Compound	Space group	System	Method	Remark	Result
Ta₃ZrMg₅	C2/c, No. 15	-	HSE06	-	theoretical Eg 0.0 eV
InSc₃O₆	R3, No. 146	-	AM05	-	theoretical direct band gap 3.969 eV
Al₅Zn₃Sr₂	P-4m2, No. 115	(110) biaxial strain, ε = -3%	r2SCAN	-	unit-cell parameter a 4.328 angstrom; c-axis lattice parameter 10.82 angstrom; density 4.154 g cm⁻³; avg. NN distance rNN 2.688 angstrom; d_min(Al–first shell) 2.501 angstrom; maximum first-shell bond length around aluminum 2.658 angstrom
AlCo₂Mo	Fm-3m, No. 225	↑↓↑↓ spin order	MS0	doubtful	D(E) averaged from about 0.4 eV below to about 0.4 eV above EF 0.499 states/eV per atom
HgSnBi2	I-42d	-	HSE06	-	D(E) averaged from about 0.2 eV below to about 0.2 eV above EF 0.079 states/eV per atom
ZrCoF₆	I4/m, No. 87	-	r2SCAN	-	density 3.454 g cm⁻³; avg. NN distance rNN 1.995 angstrom; unit-cell parameter a 5.588 angstrom; c-axis lattice parameter 8.133 angstrom; average of the 6 shortest interatomic distances from the Co site 2.015 angstrom
ordered Sr₀.₅Ca₀.₅P₂	C2, No. 5	-	LDA	doubtful: the k-mesh, or the interpolation on it, may be too coarse	D(E) averaged from about 0.2 eV below to about 0.2 eV above EF 0.290 states/eV per atom
Nb₃Ti₃CN₅	P3m1, No. 156	-	MACE-MPA-0 (machine-learned potential)	-	frequency of the lowest Γ-point optical mode (negative values denote imaginary frequencies) 59.51 cm^-1
TlAgNa₂F₆	R3, No. 146	(11-20) biaxial strain, ε = -2%	LDA	-	theoretical Eg 1.0 eV
Sr2CrTaO6	P4/mbm	-	PBEsol+U	not the ground state	highest spin moment of any atom 2.729 μ_B
Al₄IrPt₂Cu	Cmmm, No. 65	-	PBEsol	-	formation energy -0.8 eV/atom
ordered Ge₁.₅Si₁.₅N₄	R3, No. 146	(0001) biaxial strain, ε = +1.5%	PBEsol	-	unit-cell parameter a 9.518 angstrom; c-axis lattice parameter 5.717 angstrom; density 4.600 g cm⁻³; avg. NN distance rNN 1.778 angstrom; d_min(N–first shell) 1.743 angstrom; maximum first-shell bond length around nitrogen 1.869 angstrom
Au₄NbZn₃	P4/mmm, No. 123	-	HSE06	-	D(E) averaged from about 0.2 eV below to about 0.2 eV above EF 0.365 states/eV per atom; G_VRH 46.02 GPa; polycrystalline Young's modulus (Hill) 124.2 GPa; elastic stiffness c11 200.8 GPa; elastic stiffness c12 99.62 GPa; elastic stiffness c13 120.2 GPa
cubic perovskite SnSrO₃	-	(111) biaxial strain, ε = -1.5%	r2SCAN	-	strain energy Es 6.569 meV/atom; mean in-plane stress (negative in compression) -4.982 GPa
PbCuNi₂	Pmmn, No. 59	-	mBEEF	-	average volume per atom 14 Å3/atom
C₂H₄Sb₄	Cc, No. 9	-	rVV10	-	theoretical Eg 0.9 eV